DFT results

Sb4Te3 (R-3m), Be substituting for Sb (6-fold site), 1 in 16
functional: PBEsol
theoretical energy gap between occupied and unoccupied states: 0.000 eV

spinel VMg$_{2}$O$_{4}$
functional: mBEEF
electronic DOS in a window of about ±0.4 eV centered on the Fermi energy: 0.295 states/eV per atom
DOS spin polarization near E$_{F}$: 100 %
largest local magnetic moment (spin contribution): 1.036 μB

Ir$_{7}$Ti$_{4}$Ge$_{6}$ (Im-3m, cubic)
functional: LDA
remark: doubtful: the average over energy may be far from the value at the Fermi level itself, and can even change the other way
electronic DOS in a window of about ±0.4 eV centered on the Fermi energy: 0.759 states/eV per atom

NiPtPdCo$_{6}$ (Cm, monoclinic)
functional: r2SCAN
electronic DOS in a window of about ±0.4 eV centered on the Fermi energy: 0.848 states/eV per atom
DOS spin polarization near E$_{F}$: -71.68 %
largest local magnetic moment (spin contribution): 1.961 μB

GeSb$_{3}$Se$_{6}$ (P1, triclinic), chlorine at the selenium position (Cl$_{Se}$) (next to 1 Ge and 1 Sb), substituted fraction x = 1/18
functional: HSEsol
remark: doubtful: the cells may differ in a second way, such as a distortion that only some of them made, so their differences needn't come from the stated change
electronic DOS in a window of about ±0.4 eV centered on the Fermi energy: 0.332 states/eV per atom

Ni$_{3}$CoFe$_{2}$ (P-3m1, trigonal), (11-20) surface plane, 7.4 Å thick
functional: HSEsol
remark: doubtful: the cells may be in different spin or electronic states, so their differences needn't come from the stated change
vacuum work function: 4.1 eV

BeP$_{2}$ (C2/c, monoclinic), vanadium at the phosphorus position (site 1 of 5), substituted fraction x = 1/16
functional: HSE06
a: 10.07 angstrom
lattice constant b: 10.04 angstrom
c-axis length: 7.960 angstrom
mean dopant–neighbour distance over the 4 closest atoms: 2.417 angstrom
ΔV$_{atom}$/V$_{atom}$: 1.958 %

La2SeS (P4/mmm), P substituting for S, 1 in 8
functional: PET-MAD-S 1.6 (machine-learned potential)
substitution energy: 0.9 eV